* Cr6CuPt in P-4m2, periodic 2/2 multilayer: optB86b-vdW electronic DOS in a window of about ±0.4 eV centered on the Fermi energy 1.150 states/eV per atom, spin polarization near the Fermi level 0.09 %, maximum local spin moment 0.807 μB
* Sc2AlGaN4 in Pm, periodic 1/1 multilayer: MACE-MPA-0 (machine-learned potential) volume per atom 13 Å^3/atom
* HgCu2SbSe2S2 in Cm, periodic 2/2 multilayer: PBEsol (remark: doubtful: the average over energy may be far from the value at the Fermi level itself, and can even change the other way) electronic DOS in a window of about ±0.4 eV centered on the Fermi energy 0.343 states/eV per atom
* Cr4Ga in I4/m: r2SCAN+rVV10 calculated band gap 0.0 eV